Calculated properties

[HSE06] hexagonal molybdenum(IV) telluride, Ru at the Mo position (remark: a lower state may be missing): lower limit of the stable charge states = -1 e
[r2SCAN ΔSCF] B1 magnesium monoxide, B at the Mg position adjacent to H in an interstitial position, charge +2, atom: O with 1 H at 0.98 Å and 5 Mg at 2.14 to 2.19 Å, 1.0 Å from the defect (remark: such values missed their lab check): O 1s core-level shift relative to the perfect crystal = 3.20 eV, initial-state contribution to the O 1s core-level shift relative to the perfect crystal = 2.74 eV, screening contribution to the O 1s binding-energy shift with respect to the pristine crystal = 0.46 eV
[HSE06] oxygen vacancy in amorphous Ga–Zn–O (Ga:Zn = 1:5), model 7 (150 atoms/cell) (remark: a learned potential made the glass; not checked against measurements; corrected for the glass's own relaxation): activation energy for long-range migration out of the deepest trap site, charge +2 = 1.42 eV
[DD-PBE0] an O vacancy in amorphous In-Ga-Zn oxide (In:Ga:Zn = 1:1:2), 162-atom sample no. 1 (remark: a learned potential made the glass; not checked against measurements; corrected for the glass's own relaxation): defect level +2/0 below EC (positive = below the CBM), with each charge state at its minimum-energy site = 0.50 eV
[transition-state theory on r2SCAN+rVV10] bare (100) face of TiN, MoCl5 adsorbed on a full inhibitor layer of butyltrihydroxysilane (bound by Si(nBu)(OH)3 → SiC4H11O3* + ½ H2; 5.6 per nm²), less one molecule per cell,, 1.78 nm² periodic slab model (remark: not checked against measurements; the adsorbed precursor is ionized, so this holds only at about one per cell; with estimated vibrations): Arrhenius activation energy of molecular desorption at 400 °C = 1.43 eV, log10 of the pre-exponential factor for molecular desorption in s⁻¹ at 400 °C = 16.8, decadic logarithm of the molecular desorption rate constant in s⁻¹ at 250 °C = 3.1, decadic logarithm of the molecular desorption rate constant in s⁻¹ at 400 °C = 6.2, decadic logarithm of the molecular desorption rate constant in s⁻¹ at 550 °C = 8.1
[PBEsol] elemental rhodium (Fm-3m), randomly distributed O interstitials, c = 5.8/100 per lattice site: RMS atomic displacement from lattice sites = 0.14 Å, largest principal strain against the perfect crystal at equal volume (in any cell, uncertain by up to 2 points) = 0.2 %, average interstitial–Rh coordination number = 4
[r2SCAN+rVV10] methylated a-SiO2 slab modeling SiOCH, bearing 2.8 Si-CH3 groups and 1.4 OH groups per nm², RuO4 adsorbed, 1.45 nm² periodic slab model (remark: a lower, reacted state exists; one patch of a glass that a learned potential made; the slab may have a lower form): change in the cell's dipole moment on adsorption (positive if its positive end points outward) = -0.09 e Å, zero-point vibrational energy correction to E_ads = 0.02 eV, adsorption entropy ΔS_ads at 250 °C and 1 bar, harmonic approximation = -142 J/(mol K)
[r²SCAN] diamond-cubic Ge (Fd-3m), interstitial H, at the measured lattice, charge -1, C3v symmetry, local vibrational mode: the 2nd highest of 2, a bend or wag of H across its bond to Ge, 2-fold degenerate (remark: the cell may be too small): harmonic frequency = 744 cm^-1, harmonic mode frequency ω (64-site supercell, Brillouin zone sampled at one point) = 770 cm^-1, harmonic LVM frequency ω after D-for-H substitution at the defect = 529 cm^-1
[r2SCAN+rVV10] rock salt Al0.83Sc0.17N with Gd on 8.33% of the cation sites, stress-free, one quasi-random Al36Sc8Gd4N48 cell (remark: not checked against measurements): a-axis lattice constant = 4.233 Å
[PBEsol] monoclinic hafnium(IV) oxide (P21/c), F in an interstitial position, ground-state configuration along the migration path (remark: not checked against measurements): lowest eigenvalue of the elastic dipole tensor in charge state -1, with the Fermi level at the VBM (positive for lattice expansion) = 1.3 eV, intermediate principal value of the elastic dipole tensor (positive = expansive) for charge state -1, Fermi level at the VBM = 5.7 eV, largest eigenvalue of the defect force-dipole tensor at charge -1, with the Fermi level at the valence band edge (positive when the defect expands the lattice) = 8.2 eV
[LDA] wurtzite AlN with In on 16.7% of the cation sites, (0001) film at +1% biaxial strain, one quasi-random Al40In8N48 cell (remark: the same calculation in r2SCAN+rVV10 missed its lab check): kt2 (electromechanical coupling) = 8.2 %
[HSE06 on r2SCAN geometries] low-density amorphous InGaZnO4 (5.53 g/cm³), O atom (bonded to 1 Ga and 2 Zn; to 1 In, 1 Ga and 2 Zn without the defect; 3.33 Å from the defect) at interstitial H (charge -1; as H on metal; nearest metals In at 1.7 Å, Zn at 2.7 Å, In at 2.7 Å, Zn at 3.9 Å and Ga at 3.9 Å) (remark: such values missed their lab check; a learned potential made the glass; usually not the lowest form at this charge; includes a lasting rearrangement of the glass): C_Q(¹⁷O) = 3.09 MHz
[r²SCAN] a-InGaZnO (In:Ga:Zn = 1:3:2), O atom (bonded to 2 Ga and 1 Zn; 3.31 Å from the defect) at interstitial H (charge -1; as H on metal; nearest metals Ga at 1.6 Å, Ga at 2.5 Å, Zn at 2.8 Å, Zn at 2.9 Å and Zn at 3.4 Å) (remark: not checked against measurements; a learned potential made the glass; usually not the lowest form at this charge; includes a lasting rearrangement of the glass; without the cell's charged background, about 0.2 eV higher per unit of positive charge; with the core hole its sign may differ): initial-state O 1s core-level binding energy shift relative to the O average in the defect-free film = -0.61 eV, initial-state O 1s core-level binding energy shift relative to the same atom in the defect-free structure = -0.09 eV
[rev-vdW-DF2//r2SCAN+rVV10] Br-covered W(110) (3.5 Br atoms per nm² on the terrace), etch step *WBr3 + *Br → WBr4(g) (the W is an adatom, and takes Br from the terrace), in-plane supercell area: 1.13 nm2 (remark: not checked against measurements; its electronic state is in doubt; the initial surface has a lower form; the products lie above the transition state; the saddle covers only part of the step; the saddle may be that of another motion): activation energy Ea = 0.11 eV
[PBEsol] Hf0.5Zr0.5O2:Mn (Pca2₁, 6.25% cation-site substitution, 3.12% of O sites vacant for charge balance), no applied stress, one SQS realization with cell contents Hf15Zr15Mn2O62 (remark: not checked against measurements): Hill-averaged bulk modulus = 199 GPa, Hill-averaged shear modulus = 93 GPa
[r2SCAN+rVV10] a 6-atom Ir cluster on Mo(110), unreacted with the surface (remark: this method missed its lab check): energy of the heaped or upright form less the flat-lying form = 2.93 eV